- unsupported (001) nanosheet comprising 6 cationic layers of t-Hf₀.₅Zr₀.₅O₂ (P42/nmc), indices in the a, b, c = 3.6, 3.6, 5.2 Å setting, Hf/Zr alternating plane by plane, adsorbate-free: one-shot HSE06 on r²SCAN+rVV10 orbitals and geometries (remark: not checked against measurements; it may have no barrier to the lower form; only metastable) surface energy (mean of both faces) 1.30 J/m², energy relative to the bulk monoclinic (P21/c) phase 471.6 meV per cation